ferric oxide in C2/m was studied in r²SCAN+U+rVV10, where its net magnetization equals 0.00 Bohr magnetons per atom. Experiment gives Fe2O3 (γ, defect spinel, Fd-3m) a saturation moment per atom of 0.5 μB. Within DFT-r2SCAN, Nb4MoN3 (niobium molybdenum nitride) in I4mm is found to have a net magnetization of 0.00 Bohr magnetons per atom.